DFT results

When F1 In1 O2 Sn1 in P4mm is calculated with r²SCAN+rVV10, the electric field gradient (EFG) Vzz at indium nuclei is 9.33 ×10²¹ V/m², the (Vxx − Vyy)/Vzz at the In site is 0.00, the unsigned quadrupole coupling constant (QCC) of In is 174 MHz, the highest nuclear quadrupole resonance frequency of indium is 29.0 MHz, the electric field gradient (EFG) Vzz at tin nuclei is -14.9 ×10²¹ V/m² and the (Vxx − Vyy)/Vzz at the Sn site is 0.00. We ran DFT (r2SCAN) on intermetallic Sc2Zn2Ga3 in Cmcm and found that its electric field gradient (EFG) Vzz at zinc nuclei is -2.72 ×10²¹ V/m², its (Vxx − Vyy)/Vzz at the Zn site is 0.56, its unsigned quadrupole coupling constant (QCC) of Zn is 8.03 MHz and its highest nuclear quadrupole resonance frequency of zinc is 2.28 MHz. When intermetallic TiIrSn in Pnma is calculated with DFT (r2SCAN), the electric field gradient (EFG) Vzz at titanium nuclei is 1.71 ×10²¹ V/m², the (Vxx − Vyy)/Vzz at the Ti site is 0.54, the unsigned quadrupole coupling constant (QCC) of Ti is 10.2 MHz, the highest nuclear quadrupole resonance frequency of titanium is 2.13 MHz, the electric field gradient (EFG) Vzz at tin nuclei is 6.17 ×10²¹ V/m² and the (Vxx − Vyy)/Vzz at the Sn site is 0.50. When C16H13Cl2FN2OS in P-1 is calculated with r²SCAN+rVV10, the electric field gradient (EFG) Vzz at oxygen nuclei is -15.4 ×10²¹ V/m², the (Vxx − Vyy)/Vzz at the O site is 0.15, the unsigned quadrupole coupling constant (QCC) of O is 9.52 MHz, the highest nuclear quadrupole resonance frequency of oxygen is 2.84 MHz, the electric field gradient (EFG) Vzz at sulfur nuclei is 16.2 ×10²¹ V/m² and the (Vxx − Vyy)/Vzz at the S site is 0.55. We ran DFT (r2SCAN) on HfNbSnB (hafnium niobium tin boride) in P-3m1 and found that its electric field gradient (EFG) Vzz at hafnium nuclei is 13.3 ×10²¹ V/m², its (Vxx − Vyy)/Vzz at the Hf site is 0.00, its unsigned quadrupole coupling constant (QCC) of Hf is 1082 MHz, its highest nuclear quadrupole resonance frequency of hafnium is 232 MHz, its electric field gradient (EFG) Vzz at niobium nuclei is 0.71 ×10²¹ V/m² and its (Vxx − Vyy)/Vzz at the Nb site is 0.00. When C3 S1 Y8 in R-3m is calculated with r²SCAN+rVV10, the electric field gradient (EFG) Vzz at carbon nuclei is 0.42 ×10²¹ V/m², the (Vxx − Vyy)/Vzz at the C site is 0.70, the electric field gradient (EFG) Vzz at sulfur nuclei is 2.03 ×10²¹ V/m², the (Vxx − Vyy)/Vzz at the S site is 0.00, the unsigned quadrupole coupling constant (QCC) of S is 3.41 MHz and the highest nuclear quadrupole resonance frequency of sulfur is 1.71 MHz. We ran r²SCAN+rVV10 on C5H5CuN6O in P21/c and found that its electric field gradient (EFG) Vzz at copper nuclei is 4.31 ×10²¹ V/m², its (Vxx − Vyy)/Vzz at the Cu site is 0.08, its unsigned quadrupole coupling constant (QCC) of Cu is 22.9 MHz, its highest nuclear quadrupole resonance frequency of copper is 11.5 MHz, its electric field gradient (EFG) Vzz at oxygen nuclei is -13.8 ×10²¹ V/m² and its (Vxx − Vyy)/Vzz at the O site is 0.46. We ran DFT (r2SCAN) on Y3ScRh8 in R3m and found that its electric field gradient (EFG) Vzz at scandium nuclei is -0.27 ×10²¹ V/m², its (Vxx − Vyy)/Vzz at the Sc site is 0.00, its unsigned quadrupole coupling constant (QCC) of Sc is 1.45 MHz and its highest nuclear quadrupole resonance frequency of scandium is 0.311 MHz. When La2CoPtC (lanthanum cobalt platinum carbide) in P4/mmm is calculated with DFT (r2SCAN), the electric field gradient (EFG) Vzz at lanthanum nuclei is -28.3 ×10²¹ V/m², the (Vxx − Vyy)/Vzz at the La site is 0.33, the unsigned quadrupole coupling constant (QCC) of La is 141 MHz, the highest nuclear quadrupole resonance frequency of lanthanum is 29.8 MHz, the electric field gradient (EFG) Vzz at cobalt nuclei is -8.42 ×10²¹ V/m² and the (Vxx − Vyy)/Vzz at the Co site is 0.07. When RaMnF6 (radium manganese fluoride) in R-3m is calculated with r²SCAN+U, the electric field gradient (EFG) Vzz at fluorine nuclei is 13.6 ×10²¹ V/m² and the (Vxx − Vyy)/Vzz at the F site is 0.22. We ran DFT (r2SCAN) on intermetallic Ba2Sr8Ir in C2/m and found that its electric field gradient (EFG) Vzz at barium nuclei is -1.15 ×10²¹ V/m², its (Vxx − Vyy)/Vzz at the Ba site is 0.59, its unsigned quadrupole coupling constant (QCC) of Ba is 6.54 MHz and its highest nuclear quadrupole resonance frequency of barium is 3.45 MHz. When Lu2ReC2 (lutetium rhenium carbide) in Pnma is calculated with DFT (r2SCAN), the electric field gradient (EFG) Vzz at rhenium nuclei is -47.3 ×10²¹ V/m², the (Vxx − Vyy)/Vzz at the Re site is 0.54, the unsigned quadrupole coupling constant (QCC) of Re is 2217 MHz and the highest nuclear quadrupole resonance frequency of rhenium is 632 MHz. We ran DFT (r2SCAN) on intermetallic SrRh2Zn9 in I41/amd and found that its electric field gradient (EFG) Vzz at strontium nuclei is 0.47 ×10²¹ V/m², its (Vxx − Vyy)/Vzz at the Sr site is 0.00, its unsigned quadrupole coupling constant (QCC) of Sr is 3.47 MHz, its highest nuclear quadrupole resonance frequency of strontium is 0.578 MHz, its electric field gradient (EFG) Vzz at rhodium nuclei is 4.96 ×10²¹ V/m² and its (Vxx − Vyy)/Vzz at the Rh site is 0.79. When Mn3Sb4(N2H4)2(OH)2S8 in P-1 is calculated with r²SCAN+rVV10, the electric field gradient (EFG) Vzz at oxygen nuclei is 10.3 ×10²¹ V/m², the (Vxx − Vyy)/Vzz at the O site is 0.13, the unsigned quadrupole coupling constant (QCC) of O is 6.35 MHz and the highest nuclear quadrupole resonance frequency of oxygen is 1.90 MHz. We ran DFT (r2SCAN) on Ge1 Ir1 Se1 in P21/c and found that its electric field gradient (EFG) Vzz at germanium nuclei is -20.1 ×10²¹ V/m², its (Vxx − Vyy)/Vzz at the Ge site is 0.40, its unsigned quadrupole coupling constant (QCC) of Ge is 95.4 MHz, its highest nuclear quadrupole resonance frequency of germanium is 15.7 MHz, its electric field gradient (EFG) Vzz at selenium nuclei is -4.27 ×10²¹ V/m² and its (Vxx − Vyy)/Vzz at the Se site is 0.87. We ran DFT (r2SCAN) on intermetallic Ba5SrIn3 in P63/mcm and found that its electric field gradient (EFG) Vzz at strontium nuclei is -2.02 ×10²¹ V/m², its (Vxx − Vyy)/Vzz at the Sr site is 0.00, its unsigned quadrupole coupling constant (QCC) of Sr is 14.9 MHz, its highest nuclear quadrupole resonance frequency of strontium is 2.48 MHz, its electric field gradient (EFG) Vzz at indium nuclei is -2.74 ×10²¹ V/m² and its (Vxx − Vyy)/Vzz at the In site is 0.78. We ran DFT (r2SCAN) on Sn4(C2O4)(PO4)2 in P21/c and found that its electric field gradient (EFG) Vzz at carbon nuclei is 3.71 ×10²¹ V/m², its (Vxx − Vyy)/Vzz at the C site is 0.30, its electric field gradient (EFG) Vzz at phosphorus nuclei is -1.08 ×10²¹ V/m² and its (Vxx − Vyy)/Vzz at the P site is 0.65. We ran r²SCAN+rVV10 on C14H14Cl2N4O4 in P21/c and found that its electric field gradient (EFG) Vzz at chlorine nuclei is 35.4 ×10²¹ V/m², its (Vxx − Vyy)/Vzz at the Cl site is 0.11, its unsigned quadrupole coupling constant (QCC) of Cl is 70.0 MHz and its highest nuclear quadrupole resonance frequency of chlorine is 35.1 MHz. We ran DFT (r2SCAN) on Ca2HfNbAs4 (calcium hafnium niobium arsenide) in P2/m and found that its electric field gradient (EFG) Vzz at hafnium nuclei is -8.97 ×10²¹ V/m², its (Vxx − Vyy)/Vzz at the Hf site is 0.54, its unsigned quadrupole coupling constant (QCC) of Hf is 731 MHz, its highest nuclear quadrupole resonance frequency of hafnium is 152 MHz, its electric field gradient (EFG) Vzz at niobium nuclei is -4.28 ×10²¹ V/m² and its (Vxx − Vyy)/Vzz at the Nb site is 0.68. When intermetallic Hf4TiPd in P4/mmm is calculated with DFT (r2SCAN), the electric field gradient (EFG) Vzz at titanium nuclei is -0.18 ×10²¹ V/m², the (Vxx − Vyy)/Vzz at the Ti site is 0.00, the unsigned quadrupole coupling constant (QCC) of Ti is 1.06 MHz, the highest nuclear quadrupole resonance frequency of titanium is 0.227 MHz, the electric field gradient (EFG) Vzz at palladium nuclei is -5.47 ×10²¹ V/m² and the (Vxx − Vyy)/Vzz at the Pd site is 0.00. When AcCoIrO6 (actinium cobalt iridium oxide) in P312 is calculated with r²SCAN+U, the electric field gradient (EFG) Vzz at oxygen nuclei is 5.67 ×10²¹ V/m², the (Vxx − Vyy)/Vzz at the O site is 0.90, the unsigned quadrupole coupling constant (QCC) of O is 3.51 MHz and the highest nuclear quadrupole resonance frequency of oxygen is 0.943 MHz. We ran r²SCAN+U on langasite Ba3Fe3NbSi2O14 and found that its electric field gradient (EFG) Vzz at barium nuclei is 6.29 ×10²¹ V/m², its (Vxx − Vyy)/Vzz at the Ba site is 0.92, its unsigned quadrupole coupling constant (QCC) of Ba is 35.9 MHz, its highest nuclear quadrupole resonance frequency of barium is 20.4 MHz, its electric field gradient (EFG) Vzz at iron nuclei is -6.79 ×10²¹ V/m² and its (Vxx − Vyy)/Vzz at the Fe site is 0.07. We ran DFT (r2SCAN) on intermetallic Pd5Sn in Cmme and found that its electric field gradient (EFG) Vzz at tin nuclei is -2.24 ×10²¹ V/m² and its (Vxx − Vyy)/Vzz at the Sn site is 0.33. When La2CdCoO6 in R-3 is calculated with r²SCAN+U, the electric field gradient (EFG) Vzz at lanthanum nuclei is 12.6 ×10²¹ V/m², the (Vxx − Vyy)/Vzz at the La site is 0.00, the unsigned quadrupole coupling constant (QCC) of La is 62.6 MHz, the highest nuclear quadrupole resonance frequency of lanthanum is 13.4 MHz, the electric field gradient (EFG) Vzz at cadmium nuclei is 4.63 ×10²¹ V/m² and the (Vxx − Vyy)/Vzz at the Cd site is 0.00.